Compound	Space group	System	Method	Remark	Result
tetragonal V2N	P42/mnm, #136	-	MACE-MPA-0 (machine-learned potential)	-	elastic stiffness constant C11 301.8 GPa; elastic stiffness constant C12 332.8 GPa; elastic stiffness constant C13 191.8 GPa; elastic stiffness constant C33 409.6 GPa; elastic stiffness constant C44 124.2 GPa
rhombohedral Cd2AsCl	R-3m, #166	-	PET-OMAD-S (machine-learned potential)	-	elastic stiffness constant C11 61.96 GPa; elastic stiffness constant C12 51.35 GPa; elastic stiffness constant C13 37.53 GPa; elastic stiffness constant C33 62.68 GPa; elastic stiffness constant C44 5.80 GPa
tetragonal TiVO4	I-4m2, #119	-	SevenNet-l3i5 (machine-learned potential)	-	elastic stiffness constant C11 156.0 GPa; elastic stiffness constant C12 235.0 GPa; elastic stiffness constant C13 113.4 GPa; elastic stiffness constant C33 161.5 GPa; elastic stiffness constant C44 36.28 GPa
Cs2FBr	Fm-3m	-	SevenNet-l3i5 (machine-learned potential)	doubtful: the cell is unstable against strain in DFT	elastic stiffness constant C11 35.31 GPa; elastic stiffness constant C12 6.37 GPa; elastic stiffness constant C44 -5.95 GPa
rhombohedral SnO	R-3m, #166	using the NiO cell parameters	PBEsol	-	elastic stiffness constant C11 824.6 GPa; elastic stiffness constant C12 812.2 GPa; elastic stiffness constant C13 1028 GPa; elastic stiffness constant C33 590.1 GPa; elastic stiffness constant C44 240.8 GPa
tetragonal ordered Li0.5Na0.5O	P4/mmm, #123	-	SevenNet-0 (machine-learned potential)	doubtful: the cell is unstable against strain in DFT	elastic stiffness constant C11 61.46 GPa; elastic stiffness constant C12 89.89 GPa; elastic stiffness constant C13 30.44 GPa; elastic stiffness constant C33 123.1 GPa; elastic stiffness constant C44 -13.20 GPa
hexagonal Pt6GeSi2	P-62m, #189	-	PET-OMat-S (machine-learned potential)	-	elastic stiffness constant C11 167.7 GPa; elastic stiffness constant C12 220.1 GPa; elastic stiffness constant C13 164.2 GPa; elastic stiffness constant C33 203.1 GPa; elastic stiffness constant C44 66.04 GPa
tetragonal CuO	P42/mnm, #136	-	PBEsol	doubtful: the cell is unstable against strain in DFT	elastic stiffness constant C11 193.0 GPa; elastic stiffness constant C12 128.8 GPa; elastic stiffness constant C13 130.1 GPa; elastic stiffness constant C33 177.1 GPa; elastic stiffness constant C44 -25.80 GPa
body-centered cubic Ni	-	-	PBEsol	doubtful: the cell is unstable against strain in DFT	elastic stiffness constant C11 158.1 GPa; elastic stiffness constant C12 245.7 GPa; elastic stiffness constant C44 170.5 GPa
trigonal PbHgTe2	P3m1, #156	-	PET-MAD-S 1.6 (machine-learned potential)	-	elastic stiffness constant C11 41.51 GPa; elastic stiffness constant C12 22.46 GPa; elastic stiffness constant C13 19.85 GPa; elastic stiffness constant C33 42.75 GPa; elastic stiffness constant C44 -7.64 GPa
HfNbO4	P-4m2	-	MACE-MPA-0 (machine-learned potential)	-	elastic stiffness constant C11 354.8 GPa; elastic stiffness constant C12 249.4 GPa; elastic stiffness constant C13 90.15 GPa; elastic stiffness constant C33 287.3 GPa; elastic stiffness constant C44 -53.17 GPa
trigonal SnZnSeTe	P3m1, #156	-	WC	-	elastic stiffness constant C11 46.67 GPa; elastic stiffness constant C12 26.29 GPa; elastic stiffness constant C13 28.86 GPa; elastic stiffness constant C33 54.59 GPa; elastic stiffness constant C44 -27.95 GPa